DFT results

According to LDA, the (11-20) surface of TaNbN2 (P-6m2) (4.4 Å film) has a WF of 4.25 eV.
According to PBEsol, the (010) facet of Al₄AsSb₃ (Cm) (6.4 Å film) (remark: doubtful) has a WF of 5.02 eV.
According to r2SCAN, the (11-20) facet of WAlN₂ (P3m1) (4.5 Å film) has a WF of 3.28 eV.
At the r2SCAN+D3(BJ) level, the (311) surface of Al (Fm-3m) (8.5 Å film) shows a WF of 4.24 eV. In experiments on Al (fcc, Fm-3m), the work function is 4.08 eV.
At the PBE level, a (311) film of Rh (about 11 Å thick) shows a WF of 4.86 eV.
At the PBE level, the (11-20) facet of AuPdSn₂ (P-3m1) (4.2 Å film) shows a WF of 4.28 eV.
According to BLYP, the (0001) facet of Ru₃Ga (P6₃/mmc) (4.4 Å film) has a WF of 4.32 eV.
At the PBE level, a (100) film of VO₂ (about 11 Å thick) shows a WF of 5.62 eV.